First-principles data

gas-phase H2 activation by IrH(PF3)3 through oxidative addition to yield IrH3(PF3)3 | r²SCAN-D4//ωB97X-D3(BJ) (remark: the same calculation in ωB97M-V missed its lab check on transition metals' reaction enthalpies) | ΔH_rxn at 298 K -123.0 kJ/mol
gas-phase reaction AsH2Ph → AsH + C6H6 | CCSD(T)//PBE0-D3(BJ) (remark: not checked against measurements) | enthalpy of reaction at 298 K 123.1 kJ/mol
gas-phase reaction HF + Si(NH2)4 → NH3 + SiF(NH2)3, second reactant: a molecular model of an amino group; surface modeled: silicon nitride | PBE0-D3(BJ)//ωB97X-D3(BJ) (remark: not checked against measurements) | ΔH_rxn at 298 K -89.2 kJ/mol
gas-phase reaction InMe2(NEtMe) → InMe2(NHMe) + C2H4 | PBE0-D3(BJ) (remark: not checked against measurements) | enthalpy of reaction at 298 K 92.1 kJ/mol | ΔS of reaction at T = 298 K and p = 1 bar 165 J/(mol K)
gas-phase reaction SiI4 + H2O → SiI3(OH) + HI | CCSD(T)//PBE0-D3(BJ) | enthalpy of reaction at 298 K -24.0 kJ/mol
gas-phase reaction Ga(NEtMe)3 + HF → GaF(NEtMe)2 + HNEtMe | ωB97M(2)//PBE0-D3(BJ) (remark: not checked against measurements) | enthalpy of reaction at 298 K -66.5 kJ/mol
the gas-phase protolysis SiCl4 + (CH3)3CNH2 → SiCl3NHC(CH3)3 + HCl | r²SCAN-D4//ωB97X-D3(BJ) | ΔH_rxn at 298 K 12.4 kJ/mol
the gas-phase oxygen transfer WOCl4 + CO → WCl4 + CO2 | CCSD(T)//ωB97X-D3(BJ) (remark: the same calculation in ωB97M-V missed its lab check on transition metals' reaction enthalpies; strong spin-orbit coupling is left out) | ΔH_rxn at 298 K 72.6 kJ/mol
gas-phase reaction ZnH(SH) → Zn + H2S | CCSD(T)//PBE0-D3(BJ) (remark: not checked against measurements) | enthalpy of reaction at 298 K 76.7 kJ/mol
gas-phase reaction SiCl3OCH3 → SiCl3O + CH3 | ωB97M-V//PBE0-D3(BJ) (remark: not checked against measurements) | enthalpy of reaction at 298 K 413.0 kJ/mol
gas-phase reaction CH3CH(CH3)NCH2 → CH3CHCH3 + CH2N | CCSD(T)//PBE0-D3(BJ) (remark: not checked against measurements) | enthalpy of reaction at 298 K 307.3 kJ/mol
the gas-phase abstraction Ga(CH3)3 + OH → Ga(CH2)(CH3)2 + H2O | PBE0-D3(BJ)//ωB97X-D3(BJ) | ΔH_rxn at 298 K -74.7 kJ/mol
gas-phase reaction TiCp2Me2 + H2O → TiCp2Me(OH) + CH4 | CCSD(T)//PBE0-D3(BJ) (remark: not checked against measurements) | enthalpy of reaction at 298 K -137.3 kJ/mol
gas-phase reaction AlH2Br → AlHBr + H | ωB97M-V//PBE0-D3(BJ) (remark: not checked against measurements) | enthalpy of reaction at 298 K 353.1 kJ/mol
protonolysis channel of the gas-phase AlF3 + CH3CH(CH3)OH reaction leading to Al(CH3CH(CH3)O)F2 + HF | CCSD(T)//ωB97X-D3(BJ) | ΔH_rxn at 298 K 40.6 kJ/mol
gas-phase reaction MoHF3 → MoF2 + HF | PBE0-D3(BJ) (remark: not checked against measurements) | enthalpy of reaction at 298 K 201.6 kJ/mol | ΔS of reaction at T = 298 K and p = 1 bar 144 J/(mol K)
gas-phase reaction TiCl3(OiPr) → TiHCl3 + Me2CO | ωB97M-V//PBE0-D3(BJ) (remark: not checked against measurements) | enthalpy of reaction at 298 K 233.7 kJ/mol | ΔG (298 K, 1 bar) 182 kJ/mol | ΔG (500 K, 1 bar) 145 kJ/mol | ΔG (700 K, 1 bar) 109 kJ/mol
the gas-phase oxidative addition Cu(hfac) + H2 → CuH2(hfac), hfac: hexafluoroacetylacetonate | r²SCAN-D4//ωB97X-D3(BJ) (remark: the same calculation in ωB97M-V missed its lab check on transition metals' reaction enthalpies; a species has a lower, rearranged form; a species is a high-lying triplet, not what would really form) | ΔH_rxn at 298 K 197.7 kJ/mol
gas-phase reaction Al(CH3CH(CH2)CH3)2(N(CH3)2) → Al(CH3CH(CH2)CH3)(CH3CHCH2)(N(CH3)2) + CH3 | ωB97M(2)//PBE0-D3(BJ) (remark: not checked against measurements) | enthalpy of reaction at 298 K 344.3 kJ/mol
gas-phase reaction Cu(dmap)2 → CuH(dmap) + CH3N(CH3)CH2C(CH3)O, dmap: 1-dimethylamino-2-propoxide | ωB97M-V//PBE0-D3(BJ) (remark: not checked against measurements) | enthalpy of reaction at 298 K 194.5 kJ/mol
the gas-phase ligand exchange MoCl5 + SiH2I2 → MoCl4I + SiH2ClI | CCSD(T)//ωB97X-D3(BJ) (remark: not checked against measurements) | ΔH_rxn at 298 K -30.7 kJ/mol
gas-phase abstraction from BBr3 by CH3 to form BBr2 and CH3Br | CCSD(T)//ωB97X-D3(BJ) | ΔH_rxn at 298 K 122.8 kJ/mol
gas-phase ligand-exchange reaction MoBr4 + Si2H6 → MoHBr3 + SiH3SiH2Br | PW6B95-D3(BJ)//ωB97X-D3(BJ) (remark: not checked against measurements) | ΔH_rxn at 298 K 39.6 kJ/mol
gas-phase allyl/hydride exchange Ni(C3H5)Cp + Si2H6 → Ni(H)Cp + CH2CHCH2SiH2SiH3 | ωB97M-V//ωB97X-D3(BJ) (remark: not checked against measurements) | ΔH_rxn at 298 K 92.4 kJ/mol | ΔG of reaction at 100 °C and 1 bar 71.3 kJ/mol | ΔG of reaction at 200 °C and 1 bar 66.1 kJ/mol | ΔG of reaction at 300 °C and 1 bar 61.0 kJ/mol | ΔG of reaction at 400 °C and 1 bar 56.0 kJ/mol
gas-phase reaction Co(acac)2 → Co(acac) + acac, acac: acetylacetonate | PBE0-D3(BJ) (remark: not checked against measurements) | enthalpy of reaction at 298 K 443.5 kJ/mol | molar reaction entropy at 298 K, 1 bar 212 J/(mol K)
gas-phase reaction MgCp2 + NH3 → MgCp(NH2) + CpH | r²SCAN-D4//PBE0-D3(BJ) (remark: not checked against measurements) | enthalpy of reaction at 298 K 104.6 kJ/mol
gas-phase ligand-exchange reaction HfCl4 + Al(C2H5)3 → Hf(C2H5)Cl3 + Al(C2H5)2Cl | CCSD(T)//ωB97X-D3(BJ) (remark: not checked against measurements) | ΔH_rxn at 298 K 6.7 kJ/mol
gas-phase reaction GeH3(iBu) → GeH4 + Me2C=CH2 | r²SCAN-D4//PBE0-D3(BJ) (remark: not checked against measurements) | enthalpy of reaction at 298 K 88.1 kJ/mol
gas-phase reaction Ni(CH2CHCH2)Cp → NiHCp + CH2CCH2 | rev-vdW-DF2//PBE0-D3(BJ) (remark: not checked against measurements) | enthalpy of reaction at 298 K 309.1 kJ/mol
gas-phase reaction Hf(N(CH3)2)3Cp → Hf(N(CH3)2)2Cp + N(CH3)2 | PBE0-D3(BJ) (remark: not checked against measurements) | enthalpy of reaction at 298 K 357.4 kJ/mol | molar reaction entropy at 298 K, 1 bar 200 J/(mol K)
gas-phase reaction InMe2(StBu) → InMe2(SH) + Me2C=CH2 | CCSD(T)//PBE0-D3(BJ) (remark: not checked against measurements) | enthalpy of reaction at 298 K 67.6 kJ/mol
gas-phase reaction V(NMe2)4 + H2O → V(NMe2)3(OH) + HNMe2 | ωB97M(2)//PBE0-D3(BJ) (remark: not checked against measurements) | enthalpy of reaction at 298 K -22.6 kJ/mol